formula  space group  case  method  remark  result
bare wurtzite ZnO(101̄0) surface  -  C atom (in C9H21O3Ti; bonded to H, O and 2 C; C-O 1.44 Å, C-C 1.51 to 1.52 Å; one of 2 alike) of the adsorbed product of the step Ti(OiPr)4 → Ti(OiPr)3* + OiPr*, coverage 0.75 × 10¹⁴ cm⁻²  HSE06 ΔSCF on r2SCAN+rVV10 geometries  its lab check passed, but had no case like this; the product may have lower forms  core-level C 1s binding energy (from the vacuum level of the adsorbate-free surface, calibrated to one measured line) 291.49 eV
β-Ga2O3  C2/m  In on Ga's site next to Mg on Ga's site, charge 0, spin 1/2, on the Ga site with 6 O at a mean 2.00 Å and the Ga site with 6 O at a mean 2.00 Å, about C1 symmetry, nucleus: Ga with 4 O at 1.81 to 1.91 Å, 1.91 Å from the atom with the most spin  HSE  -  quadrupole coupling eQVzz/h of ⁶⁹Ga 33.5 MHz; field-gradient asymmetry η 0.25; net spin on the atom (in its Voronoi cell) -0.005 electrons; net s spin on the atom (in its PAW sphere) -0.005 electrons; net p spin on the atom (in its PAW sphere) -0.010 electrons; net d spin on the atom (in its PAW sphere) 0.006 electrons
hydroxylated bixbyite In2O3(111), with 3.4 bridging OH per nm²  -  C atom (in C5HF6O2; bonded to O and 2 C; one of 2 alike) of reacted hexafluoroacetylacetone (enol) (split into C5HF6O2 (on In) and H (on O)), coverage 0.56 per nm²  r2SCAN ΔSCF on r2SCAN+rVV10 geometries  its lab check passed, but had no case like this; other products may be lower; less sure, as electrons probably drifted into a level that the hole pulls down  core-level C 1s binding energy (from the vacuum level of the adsorbate-free surface, calibrated to one measured line) 291.79 eV
gas-phase reaction Al(CH3CH(CH3)O)(CH3)2 + B(OH)(OSiH3)2 → Al(OB(OSiH3)2)(CH3)2 + CH3CH(CH3)OH  -  second reactant: a molecular model of boron's hydroxyl; surface modeled: silica  ωB97X-D3(BJ)  the new group bends back onto the metal, which a surface may not allow  Al-O Mayer bond order (new bond in the first product) 0.82
alpha-Al₂O₃  -  V_{O}–V_{O} center, M_tot = 1 μ_B at q = +1, M_tot = 0 μ_B at q = 0  DD-r2SCAN  such values missed their lab check  vertical emission energy if radiative (electron capture at charge +1) 3.38 eV; vertical photoionization energy (electron release from charge 0) 5.81 eV; vertical emission energy if radiative (hole capture at charge 0) 4.34 eV; vertical photoionization energy (hole release from charge +1) 6.77 eV
N3 Ta4  I4/mmm, no. 139  Cu_{N}, NaCl-type lattice with ordered vacancies, most favourable of the nonequivalent sites  r²SCAN  not checked against measurements; the ideal crystal is unstable in this method  solution energy (against bulk Cu and N2) 5.63 eV
Al1 Cu3  Pmmn, no. 59  free-standing 1.34 nm thick (001) film, 12 atomic planes, both surfaces mixed Al-Cu, terminating cut 0.77 Å above the next Cu plane, b longer than a, at 300 K, conduction along [010]  r²SCAN  not checked against measurements  ballistic conductance per width (Fermi level shifted by -0.2 eV) 13.2 G₀/nm; ballistic conductance per width (Fermi level shifted by -0.1 eV) 12.4 G₀/nm; ballistic conductance per width (Fermi level shifted by +0.1 eV) 13.8 G₀/nm; ballistic conductance per width (Fermi level shifted by +0.2 eV) 14.0 G₀/nm
amorphous SiO₂ with 4.1 OH/nm²  -  reaction O-H* + O-Ni(C5H5)* → (O)2Ni* + CpH (later ligand exchange; following O-H* + NiCp2 → O-Ni(C5H5)* + CpH; the grafted Ni is bonded to one O and one OH of the surface), 1.45 nm² surface cell  transition-state theory on HSE06-D3(BJ)//r2SCAN+rVV10  r2SCAN+rVV10 missed its lab check on barriers; a higher saddle may lie on the way; a lower path may exist; one patch of a glass that a learned potential made; the products lie above the transition state  log10 of the rate constant of crossing the barrier in s⁻¹ (100 °C) -2.4; log10 of the rate constant of crossing the barrier in s⁻¹ (200 °C) 0.8; log10 of the rate constant of crossing the barrier in s⁻¹ (300 °C) 2.9; log10 of the rate constant of crossing the barrier in s⁻¹ (400 °C) 4.4
the aqueous cleavage of the Si-Ge bond of Si(GeH3)(OH)2-GeH3 (a cluster model of SiGe) by water  -  4 further explicit waters, in pure water, associative path  LC-ωPBE-D3(BJ)/SMD//B3LYP-D4  this method missed its lab check; in ωB97M-V/SMD it lies below a neighboring minimum, so is no barrier from that side  Gibbs energy of the third transition state relative to the separated reactants (H transfer, 25 °C) 60.2 kJ/mol
otherwise H-saturated Si(111) surface  -  gain peak (mostly the Si-H stretch of SiH bonded to three Si) in the infrared difference spectrum (after less before, reacting groups only, field normal to the surface, 20 cm-1 line width) of the step B2H6(g) → BH3* + BH3(g) (at two neighbouring top atoms (bare Si and bare Si)), cell area 1.2 nm²  r2SCAN+rVV10  not checked against measurements; the product may have lower forms  infrared intensity gained (per cell, as that of one line of the same height) 9.1 km/mol
W substituting for Mo at the (211) twin boundary in C11b MoSi₂  -  1 solute atom per 0.85 nm²  GGA-PBEsol  not checked against measurements  segregation energy from a substitutional site in bulk MoSi2 (negative if bound) (most stable site) -0.01 eV
zinc-blende ZnS  -  Al_{Zn}–Hᵢ center, charge 0, atom: Zn with 4 S at 2.34 to 2.38 Å, 2.3 Å from the defect  PBEsol ΔSCF on r2SCAN geometries  such values missed their lab check, which had only other elements  core-level Zn 2p binding-energy shift (relative to the perfect crystal) -0.12 eV